DFT results

hydrogen-covered GaN(000-1), neutral Ge atom on Ga's site, H on three top atoms in four, 1.05 nm² cell; r2SCAN+rVV10 (remark: the polar slab has an unscreened field); mean Ge–host nearest-neighbor distance in the fourth atomic layer 1.89 Å; average bond length between a Ge atom in the sixth atomic layer and its host neighbors 1.88 Å